Task: estimate the r2SCAN+rVV10 result for an atomically thin sheet of VOBr (Pmmn, No. 59) (1 layer).
Answer: total magnetic moment per atom 0.7 μB per atom

Q: What does DFT-LDA give for an atomically thin sheet of Fe2AsCl (P4mm, No. 99) (1 layer)?
A: The total magnetic moment per atom is 1.2 μB per atom.

Task: estimate the r²SCAN result for NiAs-type CrTe(10-10) surface (10.5 Å film).
Answer: total magnetic moment per atom 2.0 μB per atom

Task: estimate the GGA-PBE result for the (010) surface of CoNiCuSn (P21/m) (4.3 Å film).
Answer: total magnetic moment per atom 0.4 μB per atom

Task: estimate the r²SCAN result for a sheet of Cr2O2BrCl.
Answer: total magnetic moment per atom 1.0 μB per atom

Q: What does GGA-PBE give for ZrCoH3 (zirconium cobalt hydride) (Cmcm, No. 63)?
A: The total magnetic moment per atom is 0.1 μB per atom.

Task: estimate the DFT-LDA result for ZnCd2Mn3Te6 (zinc cadmium manganese telluride) (P312, No. 149) (remark: not the ground state).
Answer: total magnetic moment per atom 1.1 μB per atom

Task: estimate the GGA-PBE result for a (100) slab of NiFe intermetallic (C2/m, No. 12) (16.4 Å film).
Answer: total magnetic moment per atom 1.7 μB per atom